First-principles data

Task: estimate the rev-vdW-DF2 result for hexagonal silicon carbide (space group P$\bar{6}$m2, hexagonal) (WC-type before relaxation).
Answer: formation energy 1.04 eV/atom
When SiC (phase not stated) is measured, the formation enthalpy is -65.3 kJ/mol (298 K, marked uncertain).

Task: estimate the GGA-PBEsol result for orthorhombic Ir$_{3}$TiO$_{8}$ (space group Cmmm, orthorhombic).
Answer: formation energy -1.42 eV/atom